crystal	symmetry	method	density of electronic states g(E) within roughly 0.2 eV on either side of the Fermi level [states/eV per atom]	largest local magnetic moment (spin contribution) [μ_B]	maximum absolute site-resolved orbital moment m_orb [μ_B]
tetragonal Ir5Co3	P4/mmm	PBEsol+SOC	1.254	1.206	0.073